## reaction Rh(CH2CHCHCH2)(Cp)* → Rh(CH2CHCHCH2)* + (Cp)* on Rh(211) precovered with 7.9 O per nm², slab area 1.78 × 10⁻¹⁴ cm² per cell
r2SCAN+rVV10//rev-vdW-DF2 results
remark: the same calculation in rev-vdW-DF2 missed its lab check on clean surfaces' barriers; the layer rearranges into a higher form than its reference, and a lower one may exist; the saddle is mainly another motion than the bond's breaking; the slab's lower magnetic state isn't used
activation energy from the adsorbed reactant: 0.52 eV
saddle-point energy with respect to the gaseous reactant: -1.81 eV

## reaction MoO2(acac)2* → MoO2(acac)* + acac* on Mo(321) precovered with 16.2 B per nm², 1.67 nm² cell, acac: acetylacetonate
r2SCAN+rVV10//rev-vdW-DF2 results
remark: the same calculation in rev-vdW-DF2 missed its lab check on clean surfaces' barriers; the barrier may be too high, as the path starts above the reactants' lowest state
activation energy from the adsorbed reactant: 1.92 eV
saddle-point energy with respect to the gaseous reactant: -2.92 eV

## reaction Al(N(CH3)2)(dmap)* → Al(dmap)* + N(CH3)2* on Al-terminated Ni2Al3(10-11), dmap: 1-dimethylamino-2-propoxide
r2SCAN+rVV10//rev-vdW-DF2 results
remark: the same calculation in rev-vdW-DF2 missed its lab check
activation energy from the adsorbed reactant: 1.22 eV

## reaction TiCpCl3* → TiCl3* + (Cp)* on Al-terminated γ-TiAl(110) precovered with 7.3 CH3 per nm², slab area 1.37 × 10⁻¹⁴ cm² per cell
optB88-vdW//rev-vdW-DF2 results
remark: the same calculation in rev-vdW-DF2 missed its lab check on clean surfaces' barriers; the surface itself rearranges; the layer rearranges into a lower form than its reference; the saddle has no imaginary mode on a rigid slab; the program warned about an electronic state; counts from the reactant's rearranged layer; a lower path may have been missed; DFT didn't follow the whole path
activation energy from the adsorbed reactant: 1.74 eV

## bond scission of adsorbed CH<sub>2</sub>OH that gives HCHO* and H* on iridium (100)
optB88-vdW//rev-vdW-DF2 results
remark: the same calculation in rev-vdW-DF2 missed its lab check
activation energy from the adsorbed reactant: 0.58 eV

## reaction Ti(CH3)2Cp2* → Ti(CH3)Cp2* + CH3* on Si-terminated C54-TiSi2(111) precovered with 3.9 N(CH3)2 per nm², slab area 1.82 × 10⁻¹⁴ cm² per cell
optB88-vdW//rev-vdW-DF2 results
remark: the same calculation in rev-vdW-DF2 missed its lab check on clean surfaces' barriers; the search may have missed a lower arrangement of the layer
activation energy from the adsorbed reactant: 0.84 eV
saddle-point energy with respect to the gaseous reactant: 0.08 eV
transition-state destabilisation relative to the clean surface, both energies referenced to the gas (positive = less stable): 0.70 eV

## Ru(CO)<sub>5</sub>* dissociation into Ru(CO)<sub>4</sub>* and CO* on H-precovered Ru(0001) (7.5 H/nm²), slab area 1.59 × 10⁻¹⁴ cm² per cell
optB88-vdW//rev-vdW-DF2 results
remark: the same calculation in rev-vdW-DF2 missed its lab check on clean surfaces' barriers; a ligand is bound by another atom than usual; it may split as it lands
activation energy from the adsorbed reactant: 0.17 eV

## the reaction Ta((CH3)3CN)(HN(CH3)2)N* → Ta((CH3)3CN)N* + HN(CH3)2* on N-terminated ε-TaN(10-11)
rev-vdW-DF2 results
remark: this method missed its lab check; the barrier may be far too high, as the path may not begin at the reactant's lowest pose; the saddle is mainly another motion than the bond's breaking
activation energy from the adsorbed reactant: 1.22 eV